Simulation summary

r2SCAN meta-GGA run on KLaO2 (P6_3/mmc), neutral missing K atom (v_K), supercell size: 32 atoms finished: mean outward relaxation of the nearest neighbours around the defect = 0.135 Å, max. displacement of host atoms = 0.136 Å
HSE06 hybrid DFT run on SrPdP (P-6m2), (11-20) facet, film 8.2 angstroms in thickness finished: work function Φ = 3.36 eV
SG4 run on Pb2SnSTe2 (P-3m1), (11-20) facet, film 8.8 angstroms in thickness finished: CBM depth below vacuum = 3.55 eV
PET-OMat-S (machine-learned potential) run on Cd2Zn2S3Se (R3m), Sb substituting for Cd (site 1 of 2), 1 in 8 (remark: doubtful: the cell's symmetry or starting geometry may have kept it from a lower structure) finished: substitutional energy = 2.39 eV
DFT (PBEsol) run on Co2Sn13 (P-1) finished: density of states within about 0.4 eV of the Fermi energy = 0.443 states/eV per atom
HSE06 hybrid DFT run on Na2TiTeO6 (R3), F substituting for O (F_O) (site 2 of 2), 1/18 substitution finished: unit-cell edge length a = 5.254 Å, unit-cell edge length c = 15.85 Å, change in cell volume per atom = 2.030 %
DFT (PBEsol) run on MoVC2, (10-10)-oriented film, ~10 Å thick finished: work function Φ = 4.64 eV
MGGAC run on Ta3TeI7 (P6_3mc), nanosheet, 1 monolayer (remark: doubtful) finished: effective mass of electrons = 2.28 mₑ
DFT (PBEsol) run on CrB2 (P63/mmc), neutral B vacancy (site 1 of 3), 48-atom cell, B-rich finished: E_f = 1.35 eV
HISS run on Ga2BP3 (P3m1), (11-20) facet, film 7.3 angstroms in thickness finished: theoretical lowest direct bandgap = 2.071 eV
DFT (PBEsol) run on MgZnCd3STe4 (Cc) (remark: doubtful: it relaxed to a cell whose proportions differ from the given one's by over 8%) finished: hole effective mass (harmonic mean over directions) = 0.435 mₑ, ΔH_mix relative to Mg2Cd3STe4 (Imm2) and Zn2Cd3STe4 (Imm2) = 1.128 meV atom⁻¹
PBE0-1/3 run on BaAl4O7 (C2/c) finished: theoretical maximum bandgap in the neighbourhood of the Fermi energy = 6.975 eV, theoretical ε(lowest unoccupied) − ε(highest occupied) = 6.975 eV